Simulation summary

r²SCAN predicts that Ni3In2Sb2 (C2/m) has an electronic DOS in a window of about ±0.2 eV centered on the Fermi energy of 0.458 states/eV per atom.
PET-OMAD-S (machine-learned potential) predicts that a neutral Cd_Mg center in rhombohedral Sn2CdMgO6 (R3) (40-atom supercell, referenced to the pure elements) has an E_f of 3.61 eV.